DFT results

Calculations on the sublimation Ga2(C3H7S)6(s) → Ga2(C3H7S)6(g) (C3H7S has SMILES CC(C)[S-]) (molecular crystal, space group P-1, Z = 1 per primitive cell, hypothetical packing taken from the Al analogue, ordered model of a disordered crystal) with rev-vdW-DF2 (remark: this method missed its lab check on differences between like compounds; probably too high, as the crystal has no thermal expansion or disorder) yield a sublimation entropy at 298 K and 1 bar of 287 J/(mol K).
With rev-vdW-DF2, we obtain for the sublimation In2(C5H9O2)2(C4H9)4(s) → In2(C5H9O2)2(C4H9)4(g) (C5H9O2 has SMILES [O-]CC1CCCO1, C4H9 has SMILES [CH2-]C(C)C) (molecular crystal, P-1, Z = 1 per primitive cell, hypothetical packing taken from the Al analogue) (remark: this method missed its lab check on differences between like compounds; probably too high, as the crystal has no thermal expansion or disorder) a sublimation entropy at 298 K and 1 bar of 296 J/(mol K).
With rev-vdW-DF2, we obtain for solid Fe(C5H4Me)2 (molecular crystal, space group P21/c, 4 formula units per primitive cell) (remark: this method missed its lab check on differences between like compounds; probably too high, as the crystal has no thermal expansion or disorder) a sublimation entropy at 298 K and 1 bar of 197 J/(mol K).
Calculations on solid Hg(SiMe3)2 (molecular crystal, space group Ccce, 4 formula units per primitive cell) with rev-vdW-DF2 (remark: this method missed its lab check on differences between like compounds; probably too high, as the crystal has no thermal expansion or disorder; a very soft mode may overstate the entropy and pressure) yield a sublimation entropy at 298 K and 1 bar of 206 J/(mol K).
With rev-vdW-DF2, we obtain for the sublimation 1/2 In2(C5H10N)2(Me)4(s) → InC7H16N(g) (C5H10N has SMILES [NH-]C1CCCC1) (molecular crystal, space group P21, hypothetical packing copied from the Al analogue) (remark: this method missed its lab check on differences between like compounds; probably too high, as the crystal has no thermal expansion or disorder; the real compound may be bridged, and far less volatile) a sublimation entropy at 298 K and 1 bar of 255 J/(mol K).